Computed values

MoO3 (amorphous, OH: 4.1 nm⁻², Mo native oxide model) vs SiO2 (amorphous, OH: 4.1 nm⁻²), initial uptake of tricarbonyl(1,3-cyclohexadiene)ruthenium with no inhibitor, under 10 Pa of precursor; transition-state theory on optB88-vdW//r2SCAN+rVV10 (no better than guessing on published processes) (remark: r2SCAN+rVV10 missed its lab check on sticking probabilities; first steps on ideal surfaces, not a film's selectivity; one patch of a glass that a learned potential made; the limits are for a further step that takes 1 s or no time; the slab has a lower form; this approach missed its lab check on selectivity; uptake on SiO2 may be too low; uptake on oxidised Mo is rough); lower-bound log₁₀ uptake-rate ratio, oxidised Mo/SiO2, at 150 °C: -1.5; lower-bound log₁₀ uptake-rate ratio, oxidised Mo/SiO2, at 250 °C: -1.3; lower-bound log₁₀ uptake-rate ratio, oxidised Mo/SiO2, at 350 °C: -1.1; upper limit of log10 of the uptake rate on oxidized Mo over that on SiO2 at 150 °C: 6.9; upper limit of log10 of the uptake rate on oxidized Mo over that on SiO2 at 250 °C: 7.2; upper limit of log10 of the uptake rate on oxidized Mo over that on SiO2 at 350 °C: 5.8